Calculated properties

| Crystal | Space group | System | Theory | Result |
|---|---|---|---|---|
| monoclinic C1 O4 Zr3 | #11 | - | r2SCAN+rVV10 | formation energy -3.02 eV/atom |
| rhombohedral Ge1 Hf1 In2 Te6 | #146 | - | r2SCAN+rVV10 | magnetic moment 0.00 μB/atom |
| Cu3AgPO2 | P1 | - | r2SCAN+rVV10 | volume 13.0 Å³/atom |
| monoclinic Au1 Ba2 F3 Mn1 Te2 | #12 | - | r2SCAN+rVV10 | calculated band gap 1.30 eV |
| monoclinic Pd5 Se1 | #12 | - | DFT (r2SCAN) | magnetic moment 0.00 μB/atom |
| cubic Ag4 F12 Rb3 | #229 | - | DFT (r2SCAN) | calculated band gap 0.00 eV |
| tetragonal Cl6 Cs2 Mn1 Tl1 | #123 | - | r2SCAN+rVV10 | formation energy -1.81 eV/atom |
| orthorhombic Cu1 Ga1 O5 V1 | #62 | - | r2SCANh | largest atomic moment 0.71 μB; magnetisation 0.00 T; lead of parallel spins over the best other order -10 meV per magnetic atom |
| V4Mn2C3 | P4/mmm | - | DFT (r2SCAN) | largest atomic moment 2.52 μB; magnetisation 0.44 T; size of the spin polarisation at Fermi level 10 % |
| ClF5 | Pnma | - | DFT (r2SCAN) | calculated band gap 4.25 eV |
| cubic Cs4 Si1 Te4 (100) | #215 | - | r2SCAN+rVV10 | ionization potential 3.59 eV |
| SrMgFe2 | P4/nmm | - | DFT (r2SCAN) | largest atomic moment 2.86 μB; size of the spin polarisation at Fermi level 30 % |
| triclinic Au1 Ge1 V2 | #2 | - | DFT (r2SCAN) | formation energy -0.28 eV/atom |
| hexagonal In2 Pt1 Te5 | #186 | - | r2SCAN+rVV10 | volume 28.5 Å³/atom |
| triclinic O5 Ru1 Sr1 | #2 | - | DFT (r2SCAN) | calculated band gap 0.16 eV |
| rhombohedral As1 Cd1 K4 P1 | #160 | - | hybrid DFT (HSE06) | calculated band gap 1.34 eV |
| trigonal Bi1 O6 Os1 Tc1 | #163 | - | DFT (r2SCAN) | magnetic moment 0.00 μB/atom |
| rhombohedral As2 Ba1 Ca2 O8 | #148 | - | DFT (r2SCAN) | density 4.68 g/cm³; energy above competing phases 19 meV/atom; cohesive energy 5.15 eV/atom |
| CrAsO4 | I41md | - | a test of r2SCAN+U's magnetic order (no splitting calculated) | mean altermagnetic splitting in HSE06 0.000 eV |
| tetragonal Cu3 Ga2 P4 | #115 | no spin | r2SCAN+rVV10 | formation energy -0.21 eV/atom |
| tetragonal Ba1 S4 W1 | #88 | - | r2SCAN+rVV10 | magnetic moment 0.00 μB/atom |
| monoclinic O6 Os1 Sb2 | #15 | - | hybrid DFT (HSE06) | largest atomic moment 1.21 μB; magnetisation 0.00 T |
| monoclinic ordered In0.5Ga1.5S3 | #8 | - | r2SCAN+rVV10 | volume 21.1 Å³/atom |
| Rh5AuC4 | P-3m1 | - | DFT (r2SCAN) | density 10.80 g/cm³; energy above competing phases 584 meV/atom; cohesive energy 5.52 eV/atom; states at Fermi level 0.59 per eV per atom |
| Zr2TiN | Immm | - | PBEsol+DMFT at 600 K with a fixed double counting, paramagnetic | paramagnet's gap by DMFT 0.0 eV; mass enhancement by DMFT 1.08; electronic heat capacity coefficient γ by DMFT, per formula unit 7.8 mJ/(mol K²); largest instantaneous local moment along one axis by DMFT 1.55 μB; paramagnet's largest lasting local moment along one axis by DMFT 0.14 μB |
| cubic Ca1 Ni3 Se4 | #223 | - | DFT (r2SCAN) | magnetic moment 0.00 μB/atom |
| orthorhombic O6 Ru1 Ti2 | #60 | - | DFT (r2SCAN) | formation energy -2.55 eV/atom |
| tetragonal Fe2 Ge1 W4 | #129 | - | DFT (r2SCAN) | formation energy 0.03 eV/atom |
| Sc2Zr4O8Se2S | P-3m1 | - | r2SCAN+rVV10 | density 5.35 g/cm³; cohesive energy 6.99 eV/atom |
| ramsdellite MnO2 (100) | #62 | - | r2SCAN+U | surface energy 0.93 J/m2 |
| Hf3MoN6 | Ia-3 | - | DFT (r2SCAN) | magnetic moment 0.00 μB/atom |
| rhombohedral Cd1 In1 Mo1 O6 Sn1 | #146 | - | r2SCAN+U | formation energy -1.81 eV/atom |